DFT results

1. cyclo[C(CH)CHCHCHCH]* + * → cyclo[C(C)CHCHCHCH]* + H* over Ir(111): rev-vdW-DF2 (remark: not checked against measurements) reaction energy (each species adsorbed separately) 0.02 eV
2. pristine W(110), HfI4 adsorbed on a full inhibitor layer of ethanol (bound by EtOH → C2H5O* + ½ H2; 6.7 per nm²), 1.48 nm² supercell: rev-vdW-DF2//r²SCAN+rVV10 (remark: not checked against measurements) molecular adsorption energy (negative if bound) -0.54 eV
3. the reactant complex of the gas-phase reaction Ru(dmbd)(CO)2 + Si(NH2)4 → RuH(NHSi(NH2)3)(dmbd)(CO)2, singlet; second reactant: a molecular model of an amino group; surface modeled: silicon nitride; dmbd: 2,3-dimethylbutadiene: ωB97X-D3(BJ) entropy at 298 K and 1 bar relative to the separated reactants -188.8 J/(mol K), total Hirshfeld charge on the first reactant's atoms -0.15 e
4. Zn and V co-doped wurtzite AlN (25% and 12.5% of cation sites, respectively), zero stress, one Al30Zn12V6N48 special quasirandom structure (SQS): HSE static permittivity perpendicular to c (at fixed strain) 10.66, static permittivity along c (at fixed strain) 13.13
5. product complex of the gas-phase ligand exchange Ir(acac)(CO)2 + Zn(C2H5)2 → Ir(C2H5)(CO)2 + Zn(C2H5)(acac), singlet; acac: acetylacetonate: ωB97X-D3(BJ) Zn-O distance (bond that the reaction forms) 2.00 Å, Zn-O Mayer bond order (bond that the reaction forms) 0.80
6. SiIN(C(CH3)(NCH3))(CH3) adsorbed on Sc/Si-terminated ScSi(010) (axes c < a < b): r²SCAN+rVV10//rev-vdW-DF2 (remark: the same calculation in rev-vdW-DF2 missed its lab check; the program warned about an electronic state; some starts fell apart, so it may be short-lived) formation energy (against CH4(g), NH3(g), SiH4(g), HI(g) and H2(g)) 1.61 eV
7. nitrogen substituting for oxygen in amorphous indium gallium oxide with In:Ga = 1:2, mean value over the sites: r²SCAN (remark: a learned potential made the glass; not checked against measurements, and a related check on crystals missed) transition level above valence band (+1/-1) 0.97 eV
8. hexagonal Ru (P63/mmc), decohesion at a (0001) layer of interstitial oxygen atoms, 3.95 O atoms/nm² (1 per 4 primitive surface cells), charge-neutral supercell, cleaved between atomic layers 2.13 Å apart: r²SCAN traction (at a rigid opening of 2.2 Å) 3.92 GPa
9. OH-terminated amorphous HfO2 (6.7 OH nm⁻²), band of the O-H stretch of OH bonded to Hf (one mode per cell), cell area 1.2 nm²: rev-vdW-DF2 (remark: one small patch, and a learned potential made the glass) mean length of the stretching bonds 0.969 Å
10. AlCl adsorbed on Al/Sc-terminated Al3Sc(111): optB88-vdW//rev-vdW-DF2 (remark: the same calculation in rev-vdW-DF2 missed its lab check on binding energies) harmonic free energy of adsorption at 10 Pa (200 °C) -0.78 eV, harmonic free energy of adsorption at 10 Pa (300 °C) -0.55 eV, harmonic free energy of adsorption at 10 Pa (400 °C) -0.32 eV
11. amorphous InGaZnO4 quenched at 3 K/ps, O atom (neighbours Ga at 1.90 Å (which has 3 O), Zn at 1.95 Å (4 O), Zn at 2.00 Å (4 O), Zn at 2.05 Å (4 O); 2.84 Å from the defect) at an O vacancy (charge +1; the missing O was bonded to 1 Ga and 3 Zn; nearest metals Ga at 1.9 Å, Zn at 2.1 Å, Zn at 2.8 Å, Zn at 3.1 Å and Ga at 3.3 Å): LAK on r²SCAN geometries (remark: a learned potential made the glass; it may ionize in a larger cell; this form is never the stable one in HSE06) net s spin on the atom (in its PAW sphere) 0.007 electrons, net p spin on the atom (in its PAW sphere) 0.062 electrons
12. amorphous In-Ga-Zn-O (In:Ga:Zn = 1:1:4), O atom (bonded to 2 In and 1 Zn; 3.64 Å from the defect) at an O vacancy (charge +2; the missing O was bonded to 1 In, 1 Ga and 1 Zn; nearest metals In at 2.2 Å, Zn at 2.3 Å, Ga at 2.8 Å, Zn at 3.1 Å and Zn at 3.4 Å): r²SCAN (remark: not checked against measurements; a learned potential made the glass; without the cell's charged background, about 0.2 eV higher per unit of positive charge; with the core hole its sign may differ) initial-state O 1s binding-energy shift (relative to its element's mean in the defect-free film) 0.04 eV, initial-state O 1s binding-energy shift (relative to the same atom without the defect) 0.30 eV
13. antipolar Pbca phase of ZrO2 with Ca substituted on 9.38% of the cation sites and 4.69% of the O sites vacant for charge compensation, zero stress, one Zr29Ca3O61 special quasirandom structure (SQS): r²SCAN+rVV10 (remark: not checked against measurements; the polar phase is strongly distorted) energy relative to the polar Pca21 phase -23.1 meV per formula unit
14. Mo_3 cluster on OH/H-terminated Si(100)-(2×1) (one OH and one H per dimer, all OH on the same side of the dimer row), putative ground state, reactive adsorption included: r²SCAN+rVV10 (remark: this method missed its lab check; an atom lies within the surface; it reacts with the surface, and a lower structure may well be missing) energy per atom relative to the bulk metal 2.11 eV, binding energy per atom against free atoms (positive if bound) 3.88 eV
15. interstitial O in non-crystalline Ga-Zn oxide of metal ratio Ga:Zn = 5:1, at a site where it rests at charge 0 as a peroxide ion, with O bonded to Ga at 1.87 Å, and O bonded to Ga at 1.87 Å, Ga at 2.11 Å: HISS (remark: a learned potential made the glass; not checked against measurements, and a related check on crystals missed; a single hole may be bound too weakly; one site in one model; includes a lasting rearrangement of the glass) transition level below conduction band (0/-1) 1.70 eV, transition level below conduction band (-1/-2) 2.73 eV, transition level above valence band (0/-1) 2.93 eV, transition level above valence band (-1/-2) 1.91 eV
16. gas-phase dissociative electron attachment e⁻ + SnMe3F → SnMe2F + CH3⁻: ωB97M-V//ωB97X-D3(BJ) (remark: not checked against measurements) thermochemical threshold energy at 0 K 2.92 eV
17. unsupported (100) slab of rutile TiO2 (space group P42/mnm) containing 6 cation layers, 2×2 supercell, 3 H2O adsorbed on each surface per 54 Å² cell: PBEsol on r²SCAN+rVV10 geometries (remark: not checked against measurements; these methods wrongly put other TiO2 phases below rutile) energy relative to the bulk rutile (P42/mnm) phase and free H2O at 0 K -37.9 meV per cation
18. aqueous conversion of [Ce(C2H4NO2)(OH)(H2O)5]⁺ (distorted dodecahedral, doublet, ligand bound by 1 amine N and 1 carboxyl O) to [Ce(C2H4NO2)(OH)(H2O)3]⁺ (octahedral, doublet, ligand bound by 1 amine N and 1 carboxyl O), balanced by liquid water; ligand, in any protonation state: glycinate: ωB97M-V/SMD//B3LYP-D4 with no outer waters (remark: not checked against measurements) standard Gibbs energy change at 25 °C 5.5 kJ/mol
19. gas-phase ion-pair formation e⁻ + nPrCOOH → nPr⁺ (rearranged) + HOCO⁻ + e⁻, parent molecule: butyric acid: r²SCAN-D4//ωB97X-D3(BJ) (remark: not checked against measurements) thermochemical threshold energy at 0 K 9.68 eV
20. interstitial oxygen in amorphous indium gallium zinc oxide (In:Ga:Zn = 5:1:6), at a site where it rests at charge 0 as a peroxide ion, with O bonded to Ga at 1.88 Å, In at 2.37 Å, and O bonded to Zn at 2.01 Å, Zn at 2.12 Å, In at 2.36 Å: HSE (remark: a learned potential made the glass; not checked against measurements, and a related check on crystals missed; one site in one model; includes a lasting rearrangement of the glass) transition level above valence band (0/-2) 1.24 eV
21. the reaction AlH(CH3)2F* + TiF3* → Ti(CH3)F3* + AlH(CH3)F* on Al-terminated γ-TiAl(110): harmonic transition-state theory on RPBE//rev-vdW-DF2 (remark: may include the slab's own magnetism; the barrier may be too low, as DFT didn't follow the whole path) log10 of the forward rate constant in s⁻¹ (200 °C, per site at unit coverages) 1.3, log10 of the forward rate constant in s⁻¹ (300 °C, per site at unit coverages) 2.9, log10 of the forward rate constant in s⁻¹ (400 °C, per site at unit coverages) 4.1
22. Ga dangling bond (backed by two As and one O) with added H near the interface of Al2O3 on cation-terminated In0.5Ga0.5As(001), 0.4 Å deep in In0.5Ga0.5As, from interface 1 at its cation-terminated top (001) face bordering Al2O3: HSE (remark: one site in one model; a lower structure may be missing; not checked against measurements) binding energy (positive if bound) relative to a free H atom (charge 0 before and after) 3.06 eV, binding energy (positive if bound) relative to a free H atom (Fermi level at the VBM of In0.5Ga0.5As) 2.22 eV, binding energy (positive if bound) relative to a free H atom (Fermi level at mid-gap of In0.5Ga0.5As) 2.48 eV, binding energy (positive if bound) relative to a free H atom (Fermi level at the CBM of In0.5Ga0.5As) 2.73 eV
23. tetragonal Al3V (I4/mmm), Al_V defect, tetragonal D0_22-ordered, space group I4/mmm (No. 139): RPBE + dilute-defect thermodynamics (remark: not checked against measurements) effective (Arrhenius) formation energy at 300 °C (stoichiometric crystal) 1.85 eV, effective (Arrhenius) formation energy at 300 °C (0.2 at.% excess Al) 0.29 eV, effective (Arrhenius) formation energy at 300 °C (0.2 at.% excess V) 3.02 eV
24. beta-AlB4Lu, crystal structure from r2SCAN, cell edges c, a, b in order of increasing length: r²SCAN ballistic conductance per area (across the (001) plane) 0.494 ×10¹⁵ S/m², ballistic conductance per area (across the (100) plane) 0.268 ×10¹⁵ S/m², ballistic conductance per area (across the (010) plane) 0.222 ×10¹⁵ S/m², ballistic conductance per area (across the (110) plane) 0.267 ×10¹⁵ S/m², ballistic conductance per area (across the (101) plane) 0.461 ×10¹⁵ S/m², ballistic conductance per area (across the (011) plane) 0.470 ×10¹⁵ S/m²